At the PBE+U level, VNbO$_4$ (space group #65) (ISPIN = 1) (remark: doubtful: it includes the strain energy of another functional's geometry) shows an energy relative to the ferromagnetic start of 981.5 meV per V atom.